Calculated properties

* 4H-SiC(0001), with one H on each top Si atom, band of the Si-H stretch of SiH bonded to three C (the higher in wavenumber of 2 such; 2 modes per cell) at the reacting site after the step Si-H* + HfCl4 → Si-HfCl3* + HCl, 1.0 nm² cell: DFT-PBEsol (remark: not checked against measurements; the product may have lower forms; rough, from few k-points) infrared intensity (per cell, summed over both in-plane directions) 0.7 km/mol
* amorphous InGaZnO4 of low density (5.53 g/cm³), O atom (bonded to 2 In and 1 Ga; 3.57 Å from the defect) at interstitial H (charge -1; as a hydroxyl; nearest metals Ga at 2.4 Å, In at 2.6 Å, In at 2.7 Å, Ga at 2.7 Å and Ga at 2.9 Å): DFT-r2SCAN (remark: not checked against measurements; a learned potential made the glass; metals trap two of the electrons, and in HSE06 such forms are almost never as stable as charge +1; without the cell's charged background, about 0.2 eV higher per unit of positive charge; with the core hole its sign may differ) initial-state O 1s binding-energy shift (relative to its element's mean in the defect-free film) -0.13 eV, initial-state O 1s binding-energy shift (relative to the same atom without the defect) -0.09 eV
* C (space group Fd-3m), N on C's site, charge 0, spin 1/2, about C3v symmetry, nucleus: C with 4 C at 1.48 to 1.54 Å, 1.48 Å from the atom with the most spin, mean of 3 alike: PBEsol on HSE06 geometries isotropic ¹³C hyperfine coupling a -16.4 MHz, axial ¹³C hyperfine coupling b (A∥ = a + 2b) 1.05 MHz, net spin on the atom (in its Voronoi cell) 0.004 electrons
* amorphous indium gallium zinc oxide with an atomic ratio of In:Ga:Zn = 2:3:1, In atom (bonded to 5 O and 1 H; to 6 O without the defect; 1.97 Å from the defect) at an O vacancy holding two H (charge +2; as one H on metal and a hydroxyl; the missing O was bonded to 1 In and 2 Ga; nearest metals Ga at 2.0 Å, In at 2.0 Å, Ga at 2.5 Å, Zn at 3.5 Å and Ga at 3.5 Å): DFT-r2SCAN (remark: not checked against measurements; a learned potential made the glass; without the cell's charged background, about 0.2 eV higher per unit of positive charge; with the core hole its sign may differ) initial-state In 1s binding-energy shift (relative to its element's mean in the defect-free film) 0.43 eV, initial-state In 1s binding-energy shift (relative to the same atom without the defect) 0.40 eV
* reaction Ru(CH2CHCH2)2(cod)* → Ru(CH2CHCH2)(CH2CCH2)(cod)* + H* on Ru(0001), cod: 1,5-cyclooctadiene: rev-vdW-DF2 (remark: this method puts whole depositions too far uphill; a bond is so stretched that an adsorbate may be little more than its pieces) reaction energy (each species adsorbed separately) -2.12 eV
* CHCHCHCHCHCHCC on the (111) surface of copper: rev-vdW-DF2 (remark: this method missed its lab check) formation energy (against CH4(g) and H2(g)) 11.15 eV
* the reaction Ir(cod)(Cp)* + O* → Ir(cyclo[CCH2CH2CHCHCH2CH2CH])(Cp)* + OH* on Ir(111), cod: 1,5-cyclooctadiene: optB88-vdW//rev-vdW-DF2 (remark: the same calculation in rev-vdW-DF2 missed its lab check; a lower path, on which other bonds change too, may exist) activation barrier from the separately adsorbed reactants 0.75 eV
* homogeneous gas-phase ligand metathesis In(CH3)3 + SiH3N(CH3)2 → In(N(CH3)2)(CH3)2 + SiH3CH3: transition-state theory with Eckart tunneling on ωB97M-V//ωB97X-D3(BJ) (remark: not checked against measurements) log10 of the reaction probability per collision (100 °C, high-pressure limit) -16.2, log10 of the reaction probability per collision (200 °C, high-pressure limit) -14.3, log10 of the reaction probability per collision (300 °C, high-pressure limit) -13.1, log10 of the reaction probability per collision (400 °C, high-pressure limit) -12.1
* I-atom loss on electron ionization of gaseous InI3 (products: InI2⁺ + I + 2 e⁻): r2SCAN-D4//ωB97X-D3(BJ) (remark: not checked against measurements) thermochemical threshold energy at 0 K 9.98 eV
* amorphous In-Ga-Zn oxide (In:Ga:Zn = 4:1:1), O atom (neighbours Ga at 1.84 Å (which has 4 O), In at 2.08 Å (5 O), In at 2.14 Å (5 O), Zn at 2.32 Å (5 O); 2.85 Å from the defect) at an O vacancy holding two H (charge 0; as two H on metals; the missing O was bonded to 2 In, 1 Ga and 1 Zn; nearest metals Ga at 2.0 Å, In at 2.4 Å, Zn at 2.4 Å, In at 2.5 Å and In at 3.2 Å): LAK ΔSCF on r2SCAN geometries (remark: not checked against measurements; a learned potential made the glass) core-level O 1s binding-energy shift (relative to its element's mean in the defect-free film) 0.76 eV
* (0001)-oriented AlN with NH2 (θ = 0.75) and NH3 (θ = 0.25) on separate top Al atoms, after Br-for-NH2 substitution at an areal density of 3.0 × 10¹⁴ cm⁻², 1.00 nm² cell: r2SCAN+rVV10 (remark: a rebuilt layer, which a real surface needn't reach; from a provisional projection; the polar slab has an unscreened field) mean Br-Al ICOHP (added Br bonded to 1 Al) -5.92 eV, mean Br-Al bond order ICOBI (added Br bonded to 1 Al) 0.77
* amorphous indium-gallium oxide (3:1 In:Ga), O atom (bonded to 4 In; 3.93 Å from the defect) at interstitial H (charge +1; as a hydroxyl; nearest metals In at 2.5 Å, In at 2.6 Å, In at 2.8 Å, In at 2.9 Å and In at 2.9 Å): DFT-r2SCAN (remark: not checked against measurements; a learned potential made the glass; without the cell's charged background, about 0.2 eV higher per unit of positive charge; with the core hole its sign may differ) initial-state O 1s binding-energy shift (relative to its element's mean in the defect-free film) 0.28 eV, initial-state O 1s binding-energy shift (relative to the same atom without the defect) 0.16 eV